Simulation summary

crystal, system, theory, remark, result
β-Si3N4 (10-10) surface without adsorbates, "P atom (bonded to 3 H, and to Si of the surface) of intact adsorbed PH3, adsorbed at an areal density of 0.76/nm²", r2SCAN ΔSCF on r2SCAN+rVV10 geometries, not checked against measurements, "ΔEB(P 2p3/2) relative to P bound to 3 H in PH3(g) 1.93 eV; P 2p3/2 BE shift, initial-state part (reference: P bonded to 3 H in gas-phase PH3) 3.62 eV; P 2p3/2 final-state shift (screening part only) vs. P bonded to 3 H in PH3(g) -1.69 eV"
0.25 ML O(hcp)/Ru(0001)-(2×2), "P atom (bonded to 3 O and C) of intact adsorbed BuPO3H2, adsorbed at an areal density of 0.57/nm²", RPBE ΔSCF on r2SCAN+rVV10 geometries, not checked against measurements, "core-level P 2p3/2 binding-energy shift (relative to P bonded to 3 O and C in gaseous BuPO3H2, after adding the adsorbate-free surface's work function) -0.68 eV"